When a Ru self-adatom on Ru(0001) with 25 at.% Al in the outermost layer is calculated with r2SCAN+rVV10 (remark: not checked against measurements; functionals disagree on its spin; the slab's magnetism may be an artefact; the added element's arrangement is assumed), the Ea for hopping along the fast-diffusion direction is 0.601 eV.

When an isolated Mo adatom on Cu(111) covered with 0.25 ML of N is calculated with PBEsol (remark: not checked against measurements; the adatom is metastable, as it's lower once it enters or rearranges the surface; it may sink or react before it hops; the added element's arrangement is assumed), the Ea for hopping along the fast-diffusion direction is 2.183 eV.